- beta-Lu2Si2O7, (110) surface, 5.3 Å film: HSE06@PBE ionization potential 7.79 eV
- IrCo5 (Cmmm, No. 65), (010) surface, 5.3 Å film: DFT-PBEsol surface energy 3.10 J/m²